Calculated properties

ilmenite-type ZnTiO3 / PET-MAD-S 1.6 (machine-learned potential) / volume 10.3 Å³/atom
ordered MnSe0.5Te0.5 (space group P-6m2, No. 187) / MACE-MPA-0 (machine-learned potential) (remark: not the ground state) / volume 21.8 Å³/atom